First-principles data

Q: What does DFT (PBEsol) give for Sc4Hf4Bi3As [I4mm]?
A: The enthalpy of formation is -0.5 eV atom⁻¹.

Q: What does PET-OMat-S (machine-learned potential) give for TaIrZn2 [I-4m2]?
A: The enthalpy of formation is -0.3 eV atom⁻¹.